With LDA, we obtain for CuNiGe$_4$ (R$\bar{3}$m) a lowest optical phonon at the zone centre (negative if imaginary) of 59.93 cm⁻¹. Calculations on MgCdGe$_2$As$_4$ (I$\bar{4}$) (pressurized to 2 GPa) with HSE06 yield a lowest optical phonon at the zone centre (negative if imaginary) of 56.25 cm⁻¹. Calculations on CuScSn (P6$_3$mc) (in the CuTiSn lattice) with HSE06 yield a lowest optical phonon at the zone centre (negative if imaginary) of 111.3 cm⁻¹. With HSE06, we obtain for NaMoGa$_2$F$_6$ (Fm$\bar{3}$m) a lowest optical phonon at the zone centre (negative if imaginary) of -91.85 cm⁻¹. Calculations on ZnS (R3m) with PET-OMAD-S (machine-learned potential) yield a lowest optical phonon at the zone centre (negative if imaginary) of 56.10 cm⁻¹. Calculations on ScAgZnAl (F$\bar{4}$3m) (ε$_{biax}$ = +3% in the (001) plane, all other strains zero) with PBEsol yield a lowest optical phonon at the zone centre (negative if imaginary) of 106.5 cm⁻¹. With r2SCAN, we obtain for Ag$_2$HgSnSTe$_3$ (Cm) a lowest optical phonon at the zone centre (negative if imaginary) of 19.73 cm⁻¹. With SG4, we obtain for PtAlSi (F$\bar{4}$3m) a lowest optical phonon at the zone centre (negative if imaginary) of 251.2 cm⁻¹. Calculations on Cs$_2$TeCl$_4$I$_2$ (I4/m) with SevenNet-0+D3(BJ) (machine-learned potential) (remark: doubtful: it relaxed to a cell whose proportions differ from the given one's by over 8%) yield a lowest optical phonon at the zone centre (negative if imaginary) of 12.97 cm⁻¹. Calculations on Nb$_2$Co (Fmmm) with PBEsol yield a lowest optical phonon at the zone centre (negative if imaginary) of 123.4 cm⁻¹. With PET-OMAD-S (machine-learned potential), we obtain for Ti2Ni (I4/mmm) (+2.4% biaxial strain in the (001) plane) a lowest optical phonon at the zone centre (negative if imaginary) of 175.5 cm⁻¹. Calculations on TiAgCu2 (Fm-3m) with PET-OMAD-S (machine-learned potential) yield a lowest optical phonon at the zone centre (negative if imaginary) of 151.6 cm⁻¹.